gaseous GeMe2(NMe2)⁺, singlet, cation of: (dimethylamido)dimethylgermanium / ωB97X-D3(BJ) / center-to-ligand Ge-C separation 1.913 angstrom / germanium–nitrogen distance 1.747 angstrom / θ(C–Ge–C) 126 degrees / angle C-Ge-N 117 degrees
CoZrP (space group Pnma), r²SCAN meta-GGA geometry, axes labelled c, a, b from longest to shortest / r2SCAN + Boltzmann transport with a constant mean free path (remark: this method missed its lab check; the bands' parts of the mean Hall coefficient nearly cancel, so unequal scattering could change even its sign) / ordinary R_H (B ∥ a, B → 0, 295 K) -141 ×10⁻¹⁰ m³/C / normal Hall coefficient at 295 K (low field along b, negative for n-type conduction) 20.8 ×10⁻¹⁰ m³/C / low-field ordinary Hall coefficient R_H at 295 K for B ∥ c 102 ×10⁻¹⁰ m³/C / low-field ordinary Hall constant at 295 K, averaged over field directions (positive if hole-like) -6.00 ×10⁻¹⁰ m³/C
monoclinic HfO2 (space group P21/c), Ca on Hf's site / r2SCAN with HSE06 band edges (remark: a further charge may be stable) / highest thermodynamically stable charge state 0.00 e / lowest thermodynamically stable charge state -2 e
the reaction CH3CHCHC* → CH3CCHC* + H* on Ni(111) / RPBE//rev-vdW-DF2 (remark: not checked against measurements) / reaction energy for separately adsorbed reactants and products 0.20 eV
gaseous AlMeCl2(NH2Me) / PBE0-D3(BJ) / Al-C bond distance, center to ligand 1.944 angstrom / Al-Cl bond distance, center to ligand 2.140 angstrom / Al-N bond distance, center to ligand 2.010 angstrom / intrinsic atomic orbital charge on the central Al 1.02 e / central-atom Al charge from Bader charge analysis 2.40 e
amorphous InGaZnO4, O atom (bonded to 2 In, 1 Ga and 1 Zn; 2.61 Å from the defect) at an O vacancy holding one H (charge -1; as H on metal; the missing O was bonded to 3 In and 1 Ga; nearest metals In at 1.6 Å, In at 1.8 Å, In at 2.2 Å, Zn at 3.5 Å and Ga at 3.6 Å) / r²SCAN (remark: such values missed their lab check; a learned potential made the glass; metals trap two of the electrons, and in HSE06 such forms are almost never as stable as charge +1) / oxygen-17 quadrupolar coupling C_Q -0.99 MHz / quadrupolar asymmetry parameter η_Q 0.67
reaction cod* + O* → cyclo[CCH2CH2CHCHCH2CH2CH]* + OH* on Rh(211), cod: 1,5-cyclooctadiene / harmonic transition-state theory on RPBE//rev-vdW-DF2 / log10(k_f/s⁻¹) at 200 °C, per site at unit coverages -1.0 / log10(k_f/s⁻¹) at 300 °C, per site at unit coverages 1.4 / log10(k_f/s⁻¹) at 400 °C, per site at unit coverages 3.1 / log10 of the reverse rate constant in s⁻¹ at 300 °C, per site at unit coverages -0.1
removal of a neutral NH2 fragment from Al(NH2)3⁺ in vacuum to leave Al(NH2)2⁺ / ωB97M-V//ωB97X-D3(BJ) (remark: not checked against measurements) / D(0 K) 2.18 eV
ZnEt2 adsorbed on fluorinated rutile TiO2(110), with 5.2 terminal F and 5.2 bridging F per nm², coverage 0.87 per nm², reacted: its Zn on 2 F and 1 O, rearranged, and in the adsorbate 1 Zn-C bond opened and 1 Zn-H and 1 C-C bonds formed / rev-vdW-DF2//r2SCAN+rVV10 (remark: not checked against measurements; depends on the slab's thickness; the surface is metastable, as it has a lower form; other products may be lower) / reaction energy for chemisorption from the gas, with reaction at the surface (negative = exothermic) -2.32 eV
bare NiAl(110) surface, surface Al atom (bonded to 6 Ni and 4 Al, and to Cl of the adsorbate; level with the adsorbate-free surface's top heavy atom) beside reacted SiHCl3 (split into Cl2HSi (on Ni) and Cl (on Al and Ni)), surface coverage 1.08 nm⁻² / r2SCAN ΔSCF on r2SCAN+rVV10 geometries (remark: its lab check passed, but had no case like this; other products may be lower) / XPS chemical shift of Al 2p3/2 from the substrate component 0.52 eV / Al 2p3/2 BE shift from the substrate line (initial-state part only) 0.60 eV / final-state component of the Al 2p3/2 CLS (referenced to the substrate line) -0.08 eV
beta-Si3N4, hafnium on the silicon site (Hf_Si), total spin moment of 0 μB in the 0 charge state and 1 μB in the -1 charge state / HISS (remark: such values missed their lab check) / classical (Franck-Condon) emission energy for radiative electron capture at charge 0 0.40 eV / E_opt (vertical), electron photoionization to the conduction band from charge -1 2.45 eV / vertical emission energy for radiative capture of a hole by the defect in charge state -1 4.18 eV / vertical valence-band-to-defect transition energy, initial charge 0 6.23 eV
gaseous SnMe3(NHtBu)⁻, doublet, anion of: (tert-butylamido)trimethyltin / ωB97X-D3(BJ) (remark: the ion is at best metastable) / largest carbon–tin–nitrogen bond angle 169 degrees